Computed values

* silver copper sulfide (AgCuS) [Pnma], (010)-oriented surface, 4.0 Å thick film: PBEsol E_vac − E_CBM 3.03 eV